Simulation summary

Q: What does hybrid DFT (HSE06) give for HfSe2 (Pnma, no. 62)?
A: The crystal density is 9.116 g/cm³, the average nearest-neighbor distance is 2.753 Å, the lattice parameter a is 7.118 Å, the b is 3.994 Å, the unit cell dimension c is 8.622 Å and the avg. 1NN shell distance (Se site) is 2.770 Å.
In experiments on HfSe2 (P-3m1), the density is 7.46 g/cm³.

Task: estimate the HSE12s result for SnCdAg2SSe3 (Aem2, no. 39).
Answer: theoretical Eg 0.31 eV

Q: What does hybrid DFT (HSE06) give for Ga4Y3GdO12 (Pm, no. 6)?
A: The magnetic moment per atom is 0.35 Bohr magnetons per atom.

Task: estimate the DFT (PBEsol) result for YSr2O3F (P4/nmm, no. 129).
Answer: theoretical Eg 3.02 eV

Task: estimate the HSE03 result for Ni3V2 (Cmcm, no. 63) (remark: doubtful).
Answer: volume 11.7 Å3/atom

Q: What does hybrid DFT (HSE06) give for Ag3CeAs2 (P-3m1, no. 164) (remark: doubtful)?
A: The theoretical Eg is 0.53 eV.

Task: estimate the DFT-LDA result for Cs2TaCl6 (P-3m1).
Answer: heat of formation -2.07 eV per atom
In experiments on Cs2TaCl6 (Fm-3m), the formation enthalpy is -1.97 eV/atom (single crystal, 298 K).

Q: What does DFT (r2SCAN) give for IrTiY2Si2 (P-4m2, no. 115) (remark: doubtful)?
A: The density of states within about 0.2 eV of the Fermi energy is 0.448 states/eV per atom.

Q: What does rVV10 give for VHfSe3Te (P3m1, no. 156) (on the lattice of HfTaSe3Te)?
A: The magnetic moment per atom is 0.19 Bohr magnetons per atom.

Task: estimate the EAM (force field) result for Ag2CuAu9 (Cmmm, no. 65).
Answer: volume 16.5 Å3/atom

Q: What does DFT (PBEsol) give for AlCu4Ti5 (P4/mmm, no. 123) (on the lattice of Ti5Ru4Al)?
A: The bulk modulus B0 is 136 GPa.

Q: What does hybrid DFT (HSE06) give for OsS2Br12 (C2/m, no. 12)?
A: The theoretical Eg is 1.29 eV.

Task: estimate the rev-vdW-DF2 result for PN9 (R-3, no. 148).
Answer: volume 15.2 Å3/atom

Q: What does WC give for CuPdCo4 (P-6, no. 174)?
A: The theoretical Eg is 0.00 eV.

Task: estimate the SOGGA result for C16H12N8S2 (P-1) (remark: doubtful).
Answer: hole eff. mass (directional harmonic avg.) 3.956 m₀

Q: What does DFT (r2SCAN) give for Ti2NbMoSe8 (Cm) (remark: doubtful: it includes the strain energy of another functional's geometry)?
A: The heat of formation is -0.97 eV per atom.

Q: What does hybrid DFT (HSE06) give for GaPt2PdSc4 (R-3m, no. 166) (+1.5% uniaxial strain along [0001])?
A: The volume is 18.2 Å3/atom.

Task: estimate the MACE-MPA-0 (machine-learned potential) result for La3SiN (Cmcm, no. 63) (remark: doubtful: it relaxed to a cell whose proportions differ from the given one's by over 8%).
Answer: lowest optical phonon frequency at Γ (imaginary shown as negative) 46.44 1/cm

Task: estimate the MACE-MPA-0 (machine-learned potential) result for AsTe (Fm-3m, no. 225) (-0.5% uniaxial strain along [001]).
Answer: strain-induced change in total energy 0.285 meV per atom and uniaxial stress (tension positive) -0.714 GPa

Q: What does BLYP give for InGa4P2N2Sb (Cm)?
A: The density of states within about 0.2 eV of the Fermi energy is 0.115 states/eV per atom.

Q: What does LAK give for CaY2ZrO6 (R3) (remark: doubtful: it includes the strain energy of another functional's geometry)?
A: The heat of formation is -3.76 eV per atom.

Q: What does DFT (PBEsol) give for HgRb4P2 (R-3m, no. 166)?
A: The G_Hill is 7.64 GPa, the Young's modulus E in the Hill approximation is 19.77 GPa, the C11 is 27.64 GPa, the C12 is 10.27 GPa and the C13 is 7.75 GPa.

Q: What does DFT-LDA give for InNi3 (P63/mmc, no. 194) (at 8 GPa)?
A: The density of states within about 0.2 eV of the Fermi energy is 1.269 states/eV per atom, the spin polarization near the Fermi level is -18.47 % and the highest spin moment of any atom is 0.104 Bohr magnetons.

Task: estimate the PET-OMAD-S (machine-learned potential) result for Al4BAs5 (I-4m2, no. 119).
Answer: lowest optical phonon frequency at Γ (imaginary shown as negative) 66.11 1/cm